First-principles data

ωB97M-V//r2SCAN+rVV10 predicts that bis(dimethylamino)dimethylsilane adsorbed on amorphous SiO₂ with 4.1 OH/nm² (1.45 nm² of surface per supercell) (remark: not checked against measurements; one patch of a glass that a learned potential made; the slab has a lower form) has a molecular adsorption energy (negative if bound) of -1.21 eV.